DFT results

the reaction cyclo[C(CH)CHCHCHCH]* → CHCHCHCHCCH* on Hf/N-terminated HfN(100)
functional: harmonic transition-state theory on optB88-vdW//rev-vdW-DF2
remark: the same calculation in rev-vdW-DF2 missed its lab check on barriers
log10 of the forward rate constant in s⁻¹ (200 °C): -0.7
log10 of the forward rate constant in s⁻¹ (300 °C): 1.8
log10 of the forward rate constant in s⁻¹ (400 °C): 3.6
log10 of the backward rate constant in s⁻¹ (300 °C): 6.3

MoCl4* → MoCl3* + Cl* on Mo(321) precovered with 7.2 Cl/nm², simulation cell of 1.11 nm² in the surface plane
functional: harmonic transition-state theory on rev-vdW-DF2
remark: this method missed its lab check on clean surfaces' barriers; the layer rearranges into a higher form than its reference, and a lower one may exist; an adsorbed state may be short-lived; it may split as it lands; the saddle has no imaginary mode on a rigid slab; the saddle is mainly another motion than the bond's breaking; may be too fast, as any rise to the separated fragments isn't counted
log10 of the forward rate constant in s⁻¹ (200 °C): 12.2
log10 of the forward rate constant in s⁻¹ (300 °C): 12.2
log10 of the forward rate constant in s⁻¹ (400 °C): 12.2

the reaction (CH3)3CNH2* → CH3C(CH2)(CH3)NH2* + H* on Rh(111) precovered with 6.0 Cl per nm², 1.01 nm² cell
functional: harmonic transition-state theory on RPBE//rev-vdW-DF2
remark: the barrier may be too high, as the path starts above the reactants' lowest state; may be too fast, as any rise to the separated fragments isn't counted
log10 of the forward rate constant in s⁻¹ (200 °C): 1.5
log10 of the forward rate constant in s⁻¹ (300 °C): 3.4
log10 of the forward rate constant in s⁻¹ (400 °C): 4.8

the reaction Si3H8* → SiH3SiH2SiH2* + H* on Co/Si-terminated CoSi(100) precovered with 4.3 PF3 per nm², 1.17 nm² cell
functional: harmonic transition-state theory on r2SCAN+rVV10//rev-vdW-DF2
remark: the same calculation in rev-vdW-DF2 missed its lab check on clean surfaces' barriers; the slab's lower magnetic state isn't used
log10 of the forward rate constant in s⁻¹ (200 °C): 12.2
log10 of the forward rate constant in s⁻¹ (300 °C): 12.3
log10 of the forward rate constant in s⁻¹ (400 °C): 12.4
log10 of the reaction probability per collision from the gas (300 °C, if the layer doesn't block it): 0.0

the reaction HCN* → CN* + H* on Al-terminated Ni2Al3(10-11)
functional: harmonic transition-state theory on rev-vdW-DF2
remark: this method missed its lab check on barriers
log10 of the forward rate constant in s⁻¹ (200 °C): -0.1
log10 of the forward rate constant in s⁻¹ (300 °C): 2.3
log10 of the forward rate constant in s⁻¹ (400 °C): 4.0
log10 of the backward rate constant in s⁻¹ (300 °C, per site at unit coverages): 5.3
log10 of the reaction probability per collision from the gas (300 °C): 0.0

the reaction Ir(acac)3* → Ir(CH3C(O)CC(CH3)O)(acac)2* + H* on Ir(211) precovered with 5.5 H per nm², 1.82 nm² cell, acac: acetylacetonate
functional: harmonic transition-state theory on r2SCAN+rVV10//rev-vdW-DF2
remark: the same calculation in rev-vdW-DF2 missed its lab check on clean surfaces' barriers; may be too fast, as any rise to the separated fragments isn't counted
log10 of the forward rate constant in s⁻¹ (200 °C): 4.5
log10 of the forward rate constant in s⁻¹ (300 °C): 6.0
log10 of the forward rate constant in s⁻¹ (400 °C): 7.2

the reaction CoCp(CO)2* → Co(CO)2* + (Cp)* on Si-terminated CoSi2(111) precovered with 5.4 CH3 per nm², 1.49 nm² cell
functional: harmonic transition-state theory on r2SCAN+rVV10//rev-vdW-DF2
remark: the same calculation in rev-vdW-DF2 missed its lab check on clean surfaces' barriers; the surface itself rearranges; may be too fast, as any rise to the separated fragments isn't counted; DFT didn't follow the whole path
log10 of the forward rate constant in s⁻¹ (200 °C): 9.7
log10 of the forward rate constant in s⁻¹ (300 °C): 10.5
log10 of the forward rate constant in s⁻¹ (400 °C): 11.1
log10 of the reaction probability per collision from the gas (300 °C, if the layer doesn't block it): 0.0

decomposition of adsorbed SiHN(CH2CH(CH3)(O))(CH3)2 to adsorbed SiN(CH2CH(CH3)(O))(CH3)2 and adsorbed H over Ni(111)
functional: harmonic transition-state theory on optB88-vdW//rev-vdW-DF2
remark: the same calculation in rev-vdW-DF2 missed its lab check on barriers
log10 of the forward rate constant in s⁻¹ (200 °C): 9.8
log10 of the forward rate constant in s⁻¹ (300 °C): 10.4
log10 of the forward rate constant in s⁻¹ (400 °C): 10.8
log10 of the backward rate constant in s⁻¹ (300 °C, per site at unit coverages): 8.7

CHC* → C2* + H* on Al-precovered Al/Rh-terminated RhAl(110) (15.8 Al/nm²), simulation cell of 1.01 nm² in the surface plane
functional: harmonic transition-state theory on RPBE//rev-vdW-DF2
remark: the surface itself rearranges; an adsorbed state may be short-lived
log10 of the forward rate constant in s⁻¹ (200 °C): -2.4
log10 of the forward rate constant in s⁻¹ (300 °C): 0.3
log10 of the forward rate constant in s⁻¹ (400 °C): 2.3

reaction Ru(CH2CHCH2)2(cod)* → Ru(CH2CHCH2)2* + cod* on Ru(0001) precovered with 7.5 CO per nm², 1.59 nm² cell, cod: 1,5-cyclooctadiene
functional: harmonic transition-state theory on RPBE//rev-vdW-DF2
remark: only an estimate, as no saddle converged; may be too fast, as any rise to the separated fragments isn't counted; the reactant is unbound in this method, so this means little
log10 of the forward rate constant in s⁻¹ (200 °C): -15.9
log10 of the forward rate constant in s⁻¹ (300 °C): -10.6
log10 of the forward rate constant in s⁻¹ (400 °C): -6.9

surface reaction SiHCl3* → SiHCl2* + Cl* over Si-terminated TaSi2(10-12) with a preadsorbed Cl density of 7.9 per nm², simulation cell of 1.53 nm² in the surface plane
functional: harmonic transition-state theory on r2SCAN+rVV10//rev-vdW-DF2
remark: the same calculation in rev-vdW-DF2 missed its lab check on clean surfaces' barriers; the surface itself rearranges; the layer rearranges into a lower form than its reference; the layer has a lower arrangement that the search missed; counts from the reactant's rearranged layer; the top may be too high, as its layer is in a higher form than the reactant's; may include a further rebuilding of the surface; may be too fast, as any rise to the separated fragments isn't counted
log10 of the forward rate constant in s⁻¹ (200 °C): -11.7
log10 of the forward rate constant in s⁻¹ (300 °C): -7.6
log10 of the forward rate constant in s⁻¹ (400 °C): -4.7

CHCOH* → CCOH* + H* on Al/Ru-terminated RuAl(110)
functional: harmonic transition-state theory on RPBE//rev-vdW-DF2
log10 of the forward rate constant in s⁻¹ (200 °C): 6.1
log10 of the forward rate constant in s⁻¹ (300 °C): 7.5
log10 of the forward rate constant in s⁻¹ (400 °C): 8.5
log10 of the backward rate constant in s⁻¹ (300 °C, per site at unit coverages): 7.0
log10 of the reaction probability per collision from the gas (300 °C): 0.0

H elimination from adsorbed CHCHC to adsorbed CHCC on Si-terminated ZrSi2(021) (lattice axes c < a < b)
functional: harmonic transition-state theory on optB88-vdW//rev-vdW-DF2
remark: the same calculation in rev-vdW-DF2 missed its lab check on barriers; a much lower path may exist
log10 of the forward rate constant in s⁻¹ (200 °C): -1.3
log10 of the forward rate constant in s⁻¹ (300 °C): 1.3
log10 of the forward rate constant in s⁻¹ (400 °C): 3.1
log10 of the backward rate constant in s⁻¹ (300 °C, per site at unit coverages): 1.7

reaction Si3H8* → SiH3SiH2* + SiH3* on Ni-terminated δ-Ni2Si(100) (axes b < a < c) precovered with 2.9 PF3 per nm², simulation cell of 1.05 nm² in the surface plane
functional: harmonic transition-state theory on RPBE//rev-vdW-DF2
remark: the layer rearranges into a higher form than its reference, and a lower one may exist; an adsorbate has partly split; it may split as it lands; the barrier may be too low, as DFT didn't follow the whole path
log10 of the forward rate constant in s⁻¹ (200 °C): 9.3
log10 of the forward rate constant in s⁻¹ (300 °C): 9.8
log10 of the forward rate constant in s⁻¹ (400 °C): 10.2

elementary step TiF4(ads) + SiH3(ads) → TiF3(ads) + SiH3F(ads) on Si/Ti-terminated C54 TiSi2(131) (a < b < c axis setting)
functional: harmonic transition-state theory on rev-vdW-DF2
remark: this method missed its lab check on barriers
log10 of the forward rate constant in s⁻¹ (200 °C, per site at unit coverages): 0.9
log10 of the forward rate constant in s⁻¹ (300 °C, per site at unit coverages): 3.1
log10 of the forward rate constant in s⁻¹ (400 °C, per site at unit coverages): 4.6
log10 of the backward rate constant in s⁻¹ (300 °C, per site at unit coverages): 4.7

reaction Al(N(CH3)2)(Me-amd)* → Al(N(CH3)2)* + Me-amd* on Al-terminated NiAl(100), Me-amd: N,N'-dimethylacetamidinate
functional: harmonic transition-state theory on rev-vdW-DF2
remark: this method missed its lab check on barriers
log10 of the forward rate constant in s⁻¹ (200 °C): 8.3
log10 of the forward rate constant in s⁻¹ (300 °C): 9.5
log10 of the forward rate constant in s⁻¹ (400 °C): 10.3
log10 of the backward rate constant in s⁻¹ (300 °C, per site at unit coverages): 6.6

Zn(C2H5)(acac)* → Zn(C2H5)* + acac* on Pt(111), acac: acetylacetonate
functional: harmonic transition-state theory on RPBE//rev-vdW-DF2
remark: a bond is so stretched that an adsorbate may be little more than its pieces; a pose with a barely broken bond is lower
log10 of the forward rate constant in s⁻¹ (200 °C): 13.0
log10 of the forward rate constant in s⁻¹ (300 °C): 13.1
log10 of the forward rate constant in s⁻¹ (400 °C): 13.1

AlClF–F bond-breaking step AlClF2* → AlClF* + F* on Al-terminated D023-ZrAl3(110)
functional: harmonic transition-state theory on optB88-vdW//rev-vdW-DF2
remark: the same calculation in rev-vdW-DF2 missed its lab check on barriers
log10 of the forward rate constant in s⁻¹ (200 °C): 7.7
log10 of the forward rate constant in s⁻¹ (300 °C): 8.7
log10 of the forward rate constant in s⁻¹ (400 °C): 9.4
log10 of the backward rate constant in s⁻¹ (300 °C, per site at unit coverages): 10.8
log10 of the reaction probability per collision from the gas (300 °C): 0.0

reaction Al(C2H5)(dmap)* → Al(dmap)* + C2H5* on Al/Cu-terminated θ-CuAl2(101), dmap: 1-dimethylamino-2-propoxide
functional: harmonic transition-state theory on r2SCAN+rVV10//rev-vdW-DF2
remark: the same calculation in rev-vdW-DF2 missed its lab check on barriers
log10 of the forward rate constant in s⁻¹ (200 °C): 1.5
log10 of the forward rate constant in s⁻¹ (300 °C): 3.4
log10 of the forward rate constant in s⁻¹ (400 °C): 4.7
log10 of the backward rate constant in s⁻¹ (300 °C, per site at unit coverages): 3.6

SiI3OH* dissociation to SiI3* + OH* on Mo5Si3(110)-Si
functional: harmonic transition-state theory on rev-vdW-DF2
remark: this method missed its lab check on barriers; an adsorbed state has a lower form, perhaps behind a barrier; the path may rise further; only an estimate, as no saddle converged
log10 of the forward rate constant in s⁻¹ (200 °C): 10.5
log10 of the forward rate constant in s⁻¹ (300 °C): 10.9
log10 of the forward rate constant in s⁻¹ (400 °C): 11.2

the reaction AlHI2* → AlHI* + I* on Al/Cu-terminated η2-CuAl(001) (axes b < c < a)
functional: harmonic transition-state theory on r2SCAN+rVV10//rev-vdW-DF2
remark: the same calculation in rev-vdW-DF2 missed its lab check on barriers
log10 of the forward rate constant in s⁻¹ (200 °C): 10.2
log10 of the forward rate constant in s⁻¹ (300 °C): 10.7
log10 of the forward rate constant in s⁻¹ (400 °C): 11.0
log10 of the backward rate constant in s⁻¹ (300 °C, per site at unit coverages): 9.6
log10 of the reaction probability per collision from the gas (300 °C): 0.0